reaction CuI* → Cu* + I* on Al-terminated θ-CuAl$_2$(001) precovered with 6.2 C$_2$H$_5$ per nm², 1.46 nm² surface supercell; rev-vdW-DF2 (remark: the layer has a lower arrangement that the search missed; the barrier may be too high, as the path starts above the reactants' lowest state; the saddle has no imaginary mode on a rigid slab; the surface itself rearranges); Cu-I separation at the saddle point for the dissociating bond 3.11 Å; Bader charge on the adsorbate in the transition state (net) -1.56 e; ZPE correction to E$_a$,fwd 0.00 eV